HSE06 ΔSCF on r2SCAN geometries run on monoclinic ZrO2 [P21/c], Cl on O's site next to Ga on Zr's site, charge -2, on the O site with 3 Zr at 2.05 to 2.16 Å, atom: Zr with 6 O at 2.10 to 2.30 Å, 1 Ga at 2.87 Å and 1 Cl at 2.88 Å, 2.1 Å from the defect (remark: such values missed their lab check, which had only other elements) finished: Zr 3d XPS chemical shift relative to the defect-free host = -0.74 eV
r2SCAN ΔSCF on HSE06 geometries run on o-Hf0.5Zr0.5O2(100)/a-SiO2 heterostructure, Zr atom (bonded to 1 H at 2.04 Å and 6 O at 2.05 to 2.28 Å; bonded to the added H; 1.4 Å into the orthorhombic Hf0.5Zr0.5O2 from the interface) at an O vacancy with added 2 H (charge 0; 0.3 Å into the amorphous SiO2 from the interface) in a stack (remark: atoms' shifts narrowly missed their lab check; one small model of the interface; the alloy is an ordered stand-in; atoms move off their sites) finished: defect-induced shift in the Zr 3d binding energy of the same atom = -0.14 eV
HSE06 ΔSCF on r2SCAN geometries run on A-type lanthanum oxide, Zr_La–O_i pair, charge +1, on the O site with 6 La at 2.73 Å, atom: Zr with 6 O at 2.08 to 2.27 Å, part of the defect (remark: such values missed their lab check, which had only other elements) finished: Zr 3d core-level shift with respect to Zr_La in the +1 charge state = -0.03 eV
PBEsol ΔSCF on r2SCAN geometries run on wurtzite aluminum nitride [P63mc], Zn_Al–Zr_Al pair, charge 0, atom: Zr with 4 N at 2.01 to 2.05 Å, part of the defect (remark: such values missed their lab check, which had only other elements) finished: Zr 3d core-level shift with respect to Zr_Al in the +1 charge state = -0.65 eV
r2SCAN ΔSCF on HSE06 geometries run on amorphous ZrO2 on amorphous Al2O3, Zr atom (bonded to 6 O at 2.05 to 2.60 Å; 2.1 Å from the defect's centre; 1.6 Å into the amorphous ZrO2 from the interface) at an O vacancy (charge 0; 1.8 Å into the amorphous ZrO2 from the interface) in a stack (remark: atoms' shifts narrowly missed their lab check; one small model of the interface) finished: defect-induced shift in the Zr 3d binding energy of the same atom = -1.34 eV
r2SCAN ΔSCF on HSE06 geometries run on amorphous SiO2 with an amorphous ZrO2 overlayer, Zr atom (bonded to 7 O at 1.97 to 2.55 Å; 2.8 Å from the defect's centre; 2.9 Å into the amorphous ZrO2 from the interface) at interstitial H (charge +1; 4.6 Å into the amorphous ZrO2 from the interface) in a stack (remark: atoms' shifts narrowly missed their lab check; one small model of the interface) finished: Zr 3d CLS vs. mean BE inside defect-free a-ZrO2 = 0.15 eV
PBEsol ΔSCF on r2SCAN geometries run on c-indium oxide, Ga_In–Zr_In pair, charge +1, on the In site with 6 O at 2.18 Å and the In site with 6 O at 2.13 to 2.23 Å, atom: Zr with 6 O at 2.07 to 2.20 Å, part of the defect (remark: such values missed their lab check, which had only other elements) finished: Zr 3d core-level shift with respect to Zr_In in the +1 charge state = -0.02 eV
PBEsol ΔSCF on HSE06 geometries run on Hf0.5Zr0.5O2/SiO2 (IL)/Si(001), Zr atom (bonded to 6 O at 2.04 to 2.32 Å; 2.3 Å from the defect's centre; 3.0 Å into the amorphous Hf0.5Zr0.5O2 from the SiO2/Hf0.5Zr0.5O2 interface nearest the channel's lower face) at an O vacancy (charge 0; 2.8 Å into the amorphous Hf0.5Zr0.5O2 from the SiO2/Hf0.5Zr0.5O2 interface nearest the channel's lower face) in a stack (remark: atoms' shifts narrowly missed their lab check; one small model of the interface; without the defect, a final state kept from drawing electrons into an empty level; a final state kept from drawing electrons into an empty level) finished: defect-induced shift in the Zr 3d binding energy of the same atom = -0.84 eV, Zr 3d ΔBE, initial-state part (with defect minus without, same atom) = -0.40 eV, Zr 3d chemical shift due to final-state effects, relative to the same atom in the defect-free system = -0.44 eV
HSE06 ΔSCF on r2SCAN geometries run on ordered Hf0.5Zr0.5O2 [Pc], Ta_Hf–V_Zr pair, polar orthorhombic phase, Hf and Zr in alternate (001) planes, charge -1, atom: Zr with 6 O at 2.00 to 2.27 Å, 3.8 Å from the defect (remark: such values missed their lab check, which had only other elements) finished: Zr 3d XPS chemical shift relative to the defect-free host = -0.03 eV